DFT results

formula, case, method, remark, result
"hydroxylated monoclinic ZrO2(-111), with 2.3 terminal OH, 2.3 bridging OH and 2.3 H2O per nm²", "etch step *Zr + *OH + HF(g) + H2O(g) → *Zr-F + H2O(g) + H2O(g) (HF turning OH into H2O, with H2O as the proton's relay), 1.33 nm² cell", rev-vdW-DF2//r²SCAN+rVV10, not checked against measurements, "combined adsorption energy E_ads of both molecules in the pre-reaction complex (negative if favourable) -1.56 eV; energy of the separated products relative to the separated reactants -0.24 eV; rxn energy (sep. reactants → sep. products, best site found) -0.47 eV; adsorbed product complex energy with respect to the isolated reactants -1.93 eV"
the gas-phase protolysis TiBr4 + CH3SH → Ti(CH3S)Br3 + HBr, -, transition-state theory with Eckart tunneling on ωB97M-V//ωB97X-D3(BJ), this method missed its lab check on rates, base-10 logarithm of the high-pressure-limit probability of reaction per collision at 100 °C -15.8; base-10 logarithm of the high-pressure-limit probability of reaction per collision at 200 °C -13.4; base-10 logarithm of the high-pressure-limit probability of reaction per collision at 300 °C -11.8; base-10 logarithm of the high-pressure-limit probability of reaction per collision at 400 °C -10.7